Simulation summary

r2SCAN meta-GGA predicts that ordered CaZn0.5Cd1.5GaAl [C2] has a mean Zn–neighbor distance (5 nearest neighbors) of 2.646 Å and a mean Cd–neighbor distance (5 nearest neighbors) of 2.751 Å.